First-principles data

Calculations on a zirconium-on-hafnium substitution in ScHf₂Pt₉ [P4/mmm] (1 in 8) with PET-OMAD-S (machine-learned potential) yield a substitution energy of 0.16 eV.

Calculations on a sulfur-on-phosphorus substitution in In₄N₂PAs [P4̄2m] (1 in 4) with SCAN+rVV10 yield a calculated gap between filled and empty levels of 0.000 eV.

Calculations on the RuCo₂Ni₂(100) surface [C2/m] (10.8 Å film) with AM05 yield a net moment of 0.85 μB/atom.

Calculations on a neutral indium antisite on the gallium site (next to 4 N) in In₃Ga₃N₄As₂ [Cm] (36-atom cell) with r2SCAN meta-GGA yield a mean outward shift of the defect site's first shell of neighbours of 0.167 Å and a largest shift of a host atom of 0.187 Å.

Calculations on a neutral gallium antisite on the titanium site (site 1 of 2) in Ti₆GaSi [P6̄m2] (24-atom cell, from the pure elements) with optB88-vdW (remark: doubtful: it includes the strain energy of another functional's geometry) yield a defect formation energy of 0.13 eV.

With DFT-LDA, we obtain for CaZnAs [C2/m] (remark: doubtful: it includes the strain energy of another functional's geometry) an energy of formation of -0.79 eV/atom.

Calculations on the Ga₂Ti₂O₇(010) surface [P2₁/c] (9.8 Å film) with HSEsol (remark: doubtful: it includes the strain energy of another functional's geometry) yield a surface energy of 1.01 J/m2.

With DFT (PBEsol), we obtain for the V₈Pt(101) surface [I4/mmm] (11.4 Å film) a work function of 3.83 eV.

Calculations on the BeAg₂SnS₄(100) surface [I4̄] (8.4 Å film) with HSE06 hybrid DFT yield an electron affinity of 3.42 eV.

With HISS, we obtain for HfW₂TiSi₄ [Pm] a density of states within about 0.4 eV of the Fermi level of 0.171 states/eV per atom.

Calculations on a (110)-oriented slab of Zr₂PdAl (about 11 Å thick, with In for the outermost Al) with DFT-LDA yield a density of states within about 0.2 eV of the Fermi level of 0.772 states/eV per atom.

With DFT (PBEsol), we obtain for the (100) surface of Ti3Al [Pmmn] (9.2 Å film) a work function of 4.48 eV.

With r2SCAN meta-GGA, we obtain for the SrIrPdGa₂(100) surface [P4/nmm] (6.5 Å film) (remark: doubtful) a density of states within about 0.2 eV of the Fermi level of 0.598 states/eV per atom.

Calculations on rocksalt GaAs [Fm3̄m] with DFT (PBEsol) yield a density of states within about 0.4 eV of the Fermi level of 0.486 states/eV per atom.

Calculations on the YPo(101̄0) surface [Fm3̄m] (3.8 Å film) with HSE06 hybrid DFT yield a work function of 3.80 eV.

Calculations on the TiIr₂RhAl₄(112̄0) surface [R3̄m] (8.5 Å film) with HISS (remark: not the ground state) yield a net moment of 0.06 μB/atom.

Calculations on the Sc₅Rh₆Ga(001) surface [Immm] (13.3 Å film) with r2SCAN+SOC (remark: doubtful: it includes the strain energy of another functional's geometry) yield a surface energy of 1.87 J/m2.

With CAM-B3LYP, we obtain for CuSiO₃ [Pmma] (remark: not the ground state) a calculated gap between filled and empty levels of 6.973 eV and a largest spin moment on one atom of 0.754 μB.

With HSE06 hybrid DFT, we obtain for a gold-on-palladium substitution in Ca₂PtPdSn₄ [Amm2] (1 in 4) a density of states within about 0.4 eV of the Fermi level of 0.275 states/eV per atom.

With DFT (PBEsol), we obtain for a neutral silicon vacancy (3-fold site) in CaLa₂Cu₄Si₄ [Immm] (33-atom cell) a density of states within about 0.4 eV of the Fermi level of 0.483 states/eV per atom.

Calculations on the ZrAu₂(110) surface [I4/mmm] (12.5 Å film) with r2SCAN meta-GGA yield a density of states within about 0.2 eV of the Fermi level of 0.460 states/eV per atom.

Calculations on V₃AlN [Cmcm] with HSE06 hybrid DFT yield a calculated band gap of 0.00 eV.

Calculations on the SrAuP(010) surface [Cmc2₁] (11.5 Å film) with HSE12s yield a calculated smallest direct gap of 0.476 eV.

Calculations on a palladium-on-cobalt substitution in Ta₂Co [I4/mcm] (1 in 8) with AM05 (remark: doubtful: the average over energy may be far from the value at the Fermi level itself, and can even change the other way) yield a density of states within about 0.4 eV of the Fermi level of 0.910 states/eV per atom.